Al2AgCo (P4/mmm), Co(Ag)⁰, biaxially strained by -2.4% in the (001) plane (ordered-cell indices), supercell of 32 atoms by revPBE -> density of states within about 0.4 eV of the Fermi energy 0.451 states/eV per atom, spin polarization near EF 7.01 %, maximum site-projected spin moment 0.486 Bohr magnetons
Fe8CN (Fm-3m), Ni(Fe) (14-fold site), 12.5% Ni-doped by DFT (PBEsol) -> density of states within about 0.4 eV of the Fermi energy 0.910 states/eV per atom, spin polarization near EF -24.97 %, net spin magnetic moment per cell 16.31 Bohr magnetons, maximum site-projected spin moment 2.942 Bohr magnetons
CoLiAs (P4/nmm), Ga(Li), 12.5% Ga-doped by DFT (PBEsol) -> density of states within about 0.4 eV of the Fermi energy 0.666 states/eV per atom, spin polarization near EF 7.50 %, net spin magnetic moment per cell 1.497 Bohr magnetons, maximum site-projected spin moment 0.196 Bohr magnetons
δ′-Ti2N (I41/amd), C substituting for N, 25% C by DFT (PBEsol) -> density of states within about 0.4 eV of the Fermi energy 0.504 states/eV per atom